Simulation summary

r²SCAN+U gives PrMn2O5 (space group Pbam) (remark: 4f moments left out) a net magnetic moment of 0.00 μB/atom.
r2SCAN gives Be17Ca12O29 (space group No. 216) a net magnetic moment of 0.00 μB/atom.
r²SCAN+rVV10 predicts that ZnSr2Li2 (space group No. 71) has a net magnetic moment of 0.00 μB/atom.
r2SCAN gives BaPdGa (space group Pnma) a net magnetic moment of 0.00 μB/atom.
r²SCAN+rVV10 predicts that In3Pd2Dy3 (space group No. 63) (remark: 4f moments left out) has a net magnetic moment of 0.00 μB/atom.
r2SCAN gives Ti2HfO (space group No. 65) a net magnetic moment of 0.00 μB/atom.
r²SCAN+rVV10 gives SrPb2(BO3)2 (space group P-3) a net magnetic moment of 0.00 μB/atom.
r2SCAN predicts that Zr5C4 (space group No. 2) has a net magnetic moment of 0.00 μB/atom.
PBEsol gives zincite (ZnO) a net magnetic moment of 0.00 μB/atom. In the lab, ZnO (P63mc) shows a saturation moment per atom of 0.0045 μB (298 K, defect-induced, 480 nm sputtered oxygen-tuned film; thicker films diamagnetic, SQUID magnetometry).
r²SCAN+U predicts that MoInO3 (space group No. 2) has a net magnetic moment of 0.10 μB/atom.
B3LYP predicts that Cu2GaAlSe2S2 (space group C2) has a net magnetic moment of 0.00 μB/atom.
r2SCAN gives Rh2PuSi2 (space group No. 139) a net magnetic moment of 0.00 μB/atom.
r²SCAN0 gives MgCa2O3 (space group No. 164) a net magnetic moment of 0.00 μB/atom.
HSE06 predicts that GaZnPS (space group No. 25) has a net magnetic moment of 0.00 μB/atom.
r2SCAN gives Li4MgHg3 (space group Immm) a net magnetic moment of 0.00 μB/atom.
r2SCAN gives Ti8ON7 (space group No. 225) a net magnetic moment of 0.00 μB/atom.
r²SCAN+U gives V6SnO12 (space group No. 148) (remark: the magnetic order is undecided) a net magnetic moment of 0.53 μB/atom.
r²SCAN+rVV10 predicts that ZnCd2Te2S (space group No. 36) has a net magnetic moment of 0.00 μB/atom.
r2SCAN gives Tl2AuLa (space group No. 139) a net magnetic moment of 0.00 μB/atom.
r2SCAN predicts that LiAuTe (space group F-43m) has a net magnetic moment of 0.00 μB/atom.
HSE06 gives fergusonite NbLuO4 (space group No. 15) a net magnetic moment of 0.00 μB/atom.
PBEsol gives CuBiAg2Se4 (space group No. 82) a net magnetic moment of 0.00 μB/atom.
r2SCAN gives Ta2PrCsO7 (space group No. 123) (remark: 4f moments left out) a net magnetic moment of 0.00 μB/atom.
r2SCAN gives Ag2SrGeS4 (space group No. 23) a net magnetic moment of 0.00 μB/atom.